[HSE12s] tetragonal Au3Ga2Zn in P4/mmm: computed energy gap = 0.00 eV
[PBEsol] hexagonal BaINSr in P63mc: computed energy gap = 1.59 eV
[PBEsol] HfSnSi2O8 in I-4m2: enthalpy of formation = -2.71 eV atom⁻¹
[HSE06+D3] trigonal SSe3SnZr in P3m1: computed smallest valence-to-conduction band gap at the same k-point = 1.746 eV
[PET-OMat-S (machine-learned potential)] triclinic AgCdCuS2Se2Sn in P1: transverse elastic wave velocity in the polycrystal = 1.838 km s⁻¹, Debye temperature (elastic) = 210.1 K
[HSE06] tetragonal GaInIr2 in P4/mmm: V/N = 15.2 Å³ per atom
[optB88-vdW] monoclinic Pb3STe4Zn2 in Cm: V/N = 36.7 Å³ per atom
[PBEsol] TiSnO4 in Cmmm: V/N = 11.3 Å³ per atom
[PBEsol] orthorhombic AlIn4Sb5 in Imm2: bulk modulus B_0 = 44 GPa
[PET-OMAD-S+D3(BJ) (machine-learned potential)] trigonal AlClS in P3m1, uniaxially strained by +0.5% along [1-100]: E_strained − E_unstrained = 0.129 meV atom⁻¹, uniaxial stress σ (positive in tension) = 0.386 GPa
[MS2] orthorhombic HfSi6W2 in C222 (remark: doubtful: the average over energy may be far from the value at the Fermi level itself, and can even change the other way): density of states within about 0.2 eV of the Fermi energy = 0.231 states/eV per atom
[PET-OMat-S (machine-learned potential)] monoclinic Ba2S2Se2Si in P21/m: Voigt–Reuss–Hill shear modulus = 13.69 GPa, VRH Young's modulus = 35.06 GPa, ν_H = 0.281, speed of sound (longitudinal, polycrystalline) = 3.283 km s⁻¹, transverse elastic wave velocity in the polycrystal = 1.813 km s⁻¹, Debye temperature (elastic) = 193.8 K